DFT results

Compound & Symmetry & System & Theory & Integrated spin density summed over all Al sites [electrons] & Integrated spin density summed over all Mo sites [electrons] & Integrated spin density summed over all O sites [electrons] \\
\hline
α-Al2O3 & R-3c, no. 167 & point defect Mo(Al), spin-3/2 center with charge 0 and roughly C3 symmetry & PBEsol on HSE06 geometries & 0.08 & 2.27 & 0.65 \\